We ran r2SCAN on CdAl4As4Se in R3m and found that its mass per unit volume is 4.171 g/cm³, its average nearest-neighbor distance is 2.465 angstrom, its cell parameter a is 4.050 angstrom, its lattice constant c is 50.36 angstrom and its mean distance d_avg of the 4 nearest atoms from the Se site is 2.585 angstrom.

When CaMg₃P₂N₆ in P1 is calculated with r2SCAN, the mass per unit volume is 3.115 g/cm³, the average nearest-neighbor distance is 1.801 angstrom, the cell parameter a is 4.826 angstrom, the unit-cell parameter b is 5.739 angstrom, the lattice constant c is 5.743 angstrom and the mean distance d_avg of the 4 nearest atoms from the P site is 1.658 angstrom.

We ran r2SCAN on RbBaBO₃ in C2/m and found that its mass per unit volume is 4.717 g/cm³, its average nearest-neighbor distance is 1.824 angstrom, its cell parameter a is 9.940 angstrom, its unit-cell parameter b is 6.027 angstrom, its lattice constant c is 6.797 angstrom and its lattice angle β of the conventional cell is 103.1 °.

When AgHg₂LuSe₂S₂ in Cm is calculated with r2SCAN, the mass per unit volume is 6.879 g/cm³, the average nearest-neighbor distance is 2.543 angstrom, the cell parameter a is 15.20 angstrom, the unit-cell parameter b is 4.375 angstrom, the lattice constant c is 7.222 angstrom and the lattice angle β of the conventional cell is 114.4 °.

We ran HSE06 on Li3LaSb2 in P-3m1 and found that its mass per unit volume is 4.871 g/cm³, its average nearest-neighbor distance is 2.870 angstrom, its cell parameter a is 4.618 angstrom, its lattice constant c is 7.443 angstrom and its mean distance d_avg of the 10 nearest atoms from the Sb site is 3.066 angstrom.

When LuNiCuZn in R3m is calculated with r2SCAN, the mass per unit volume is 9.431 g/cm³, the average nearest-neighbor distance is 2.499 angstrom, the cell parameter a is 4.137 angstrom, the lattice constant c is 12.92 angstrom and the mean distance d_avg of the 14 nearest atoms from the Lu site is 3.000 angstrom.

We ran r2SCAN+D3(BJ) on NbMo₃S₂Se₆ in P3m1 and found that its mass per unit volume is 6.309 g/cm³, its average nearest-neighbor distance is 2.503 angstrom, its cell parameter a is 3.305 angstrom, its lattice constant c is 25.56 angstrom and its mean distance d_avg of the 6 nearest atoms from the Nb site is 2.566 angstrom.

We ran r2SCAN+rVV10 on Pb2S3 in C2/m and found that its mass per unit volume is 6.304 g/cm³, its average nearest-neighbor distance is 2.565 angstrom, its cell parameter a is 7.507 angstrom, its unit-cell parameter b is 4.272 angstrom, its lattice constant c is 8.905 angstrom and its lattice angle β of the conventional cell is 109.6 °.

We ran r2SCAN on Ba₃CaFe₂O₉ in P-3m1 (remark: not the ground state) and found that its mass per unit volume is 5.964 g/cm³, its average nearest-neighbor distance is 2.061 angstrom, its cell parameter a is 5.679 angstrom, its lattice constant c is 7.055 angstrom and its Fe–neighbour distance averaged over the 6 closest atoms is 1.898 angstrom.

When wurtzite magnesium monoxide in P6₃mc is calculated with r2SCAN, the mass per unit volume is 2.853 g/cm³, the average nearest-neighbor distance is 1.968 angstrom, the cell parameter a is 3.285 angstrom, the lattice constant c is 5.022 angstrom and the Mg–neighbour distance averaged over the 4 closest atoms is 1.972 angstrom. Measurements on MgO (rock salt, Fm-3m) find a density of 3.584 g/cm³ (298 K, X-ray density).

When LaCuIn in P63/mmc is calculated with PBEsol, the mass per unit volume is 7.615 g/cm³, the average nearest-neighbor distance is 2.913 angstrom, the cell parameter a is 4.742 angstrom, the lattice constant c is 7.104 angstrom and the mean distance d_avg of the 14 nearest atoms from the La site is 3.305 angstrom.

We ran r2SCAN on Ta₂NbSi₂ in P4/mbm and found that its mass per unit volume is 10.79 g/cm³, its average nearest-neighbor distance is 2.534 angstrom, its cell parameter a is 6.699 angstrom, its lattice constant c is 3.503 angstrom and its mean distance d_avg of the 4 nearest atoms from the Nb site is 2.637 angstrom.

We ran r2SCAN on CrNiP in P-62m and found that its mass per unit volume is 6.564 g/cm³, its average nearest-neighbor distance is 2.308 angstrom, its cell parameter a is 5.953 angstrom, its lattice constant c is 3.503 angstrom and its Cr–neighbour distance averaged over the 11 closest atoms is 2.618 angstrom.

When PtSi (platinum monosilicide) in P4/nmm is calculated with r2SCAN, the mass per unit volume is 12.76 g/cm³, the average nearest-neighbor distance is 2.413 angstrom, the cell parameter a is 3.432 angstrom, the lattice constant c is 4.932 angstrom and the mean distance d_avg of the 6 nearest atoms from the Pt site is 2.518 angstrom. In the lab, PtSi (orthorhombic, Pnma) shows a density of 12.4 g/cm³ (298 K).

When gamma′-gallium monoselenide in R-3m is calculated with r2SCAN+D3(BJ), the mass per unit volume is 5.018 g/cm³, the average nearest-neighbor distance is 2.441 angstrom, the cell parameter a is 3.765 angstrom, the lattice constant c is 24.05 angstrom and the mean distance d_avg of the 3 nearest atoms from the Se site is 2.458 angstrom. Experiment gives GaSe (hexagonal, layered) a density of 5.03 g/cm³.

We ran r2SCAN on Mg₄NbS₃O₂ in Cm and found that its mass per unit volume is 3.625 g/cm³, its average nearest-neighbor distance is 2.193 angstrom, its cell parameter a is 10.58 angstrom, its unit-cell parameter b is 4.846 angstrom, its lattice constant c is 7.666 angstrom and its lattice angle β of the conventional cell is 132.1 °.

When In₄Al₃Sb₃As₄ in R3m is calculated with PBEsol, the mass per unit volume is 5.026 g/cm³, the average nearest-neighbor distance is 2.593 angstrom, the cell parameter a is 4.313 angstrom, the lattice constant c is 74.16 angstrom and the mean distance d_avg of the 4 nearest atoms from the Al site is 2.580 angstrom.

We ran r2SCAN on Cu₂SnO₃ in Imm2 and found that its mass per unit volume is 6.275 g/cm³, its average nearest-neighbor distance is 1.973 angstrom, its cell parameter a is 3.399 angstrom, its unit-cell parameter b is 11.10 angstrom, its lattice constant c is 4.123 angstrom and its mean distance d_avg of the 4 nearest atoms from the O site is 2.095 angstrom.

We ran r2SCAN on ordered Si₀.₂Ge₀.₈ in R3m and found that its mass per unit volume is 4.764 g/cm³, its average nearest-neighbor distance is 2.424 angstrom, its cell parameter a is 3.975 angstrom, its lattice constant c is 48.68 angstrom and its mean distance d_avg of the 4 nearest atoms from the Si site is 2.419 angstrom.

We ran r2SCAN on Sc₄Zr₂ZnGaC₂ in I4/mmm and found that its mass per unit volume is 4.825 g/cm³, its average nearest-neighbor distance is 2.417 angstrom, its cell parameter a is 6.291 angstrom, its lattice constant c is 9.068 angstrom, its Ga–neighbour distance averaged over the 12 closest atoms is 3.166 angstrom and its Zn–neighbour distance averaged over the 12 closest atoms is 3.166 angstrom.

When Ti3Te in Cmcm is calculated with r2SCAN, the mass per unit volume is 6.088 g/cm³, the average nearest-neighbor distance is 2.688 angstrom, the cell parameter a is 3.526 angstrom, the unit-cell parameter b is 9.953 angstrom, the lattice constant c is 8.432 angstrom and the mean distance d_avg of the 9 nearest atoms from the Te site is 2.763 angstrom.

We ran r2SCAN on Sc2InAl3N6 in P3m1 and found that its mass per unit volume is 5.101 g/cm³, its average nearest-neighbor distance is 2.129 angstrom, its cell parameter a is 3.051 angstrom, its lattice constant c is 14.93 angstrom and its mean distance d_avg of the 6 nearest atoms from the In site is 2.268 angstrom.

We ran r2SCAN on ZnTlAlSe₃Te in P1 and found that its mass per unit volume is 5.613 g/cm³, its average nearest-neighbor distance is 2.493 angstrom, its cell parameter a is 5.703 angstrom, its unit-cell parameter b is 5.722 angstrom, its lattice constant c is 7.130 angstrom and its mean distance d_avg of the 4 nearest atoms from the Tl site is 2.736 angstrom.

We ran PBEsol on NiCoAl in Cmcm and found that its mass per unit volume is 7.100 g/cm³, its average nearest-neighbor distance is 2.431 angstrom, its cell parameter a is 2.968 angstrom, its unit-cell parameter b is 11.83 angstrom, its lattice constant c is 3.852 angstrom and its mean distance d_avg of the 14 nearest atoms from the Co site is 2.608 angstrom.